Computed values

AgCl<sub>4</sub>CoTl in No. 82 by r2SCAN+U+rVV10 => N<sub>V</sub> (300 K) 7.4e+19 per cm³, energy offset ΔE to the next same-spin valence band 0.20 eV, energy distance to the opposite-spin VBM 0.06 eV
Ba<sub>2</sub>S<sub>6</sub>U in No. 137 by r2SCAN+rVV10 => N<sub>V</sub> (300 K) 1.1e+20 per cm³, energy offset ΔE to the next same-spin valence band 0.00 eV, energy distance to the opposite-spin VBM 0.97 eV